Calculated properties

1. La6Rh3P [P2_1/m, No. 11]: r2SCAN formation energy -0.84 eV per atom
2. Sr2LaAu [Amm2, No. 38]: r2SCAN formation energy -0.37 eV per atom